First-principles data

GaAs, O dopant on an As site complexed with an As antisite on the Ga site (OAs–AsGa), q = +1, C3v by r2SCAN -> ⟨d(O–Ga)⟩ (defect O, 3 neighbors, 64-site cell, 1 k-point) 1.999 Å, total magnetic moment (spin contribution) 0 μB
GaP, O dopant on a P site complexed with a N dopant on a P site (OP–NP), defect charge 0, Cs point symmetry by PBEsol at r2SCAN's lattice -> ⟨d(O–Ga)⟩ (defect O, 3 neighbors, 64-site cell, 1 k-point) 2.013 Å, ⟨d(N–Ga)⟩ (defect N, 4 neighbors, 64-site cell, 1 k-point) 2.047 Å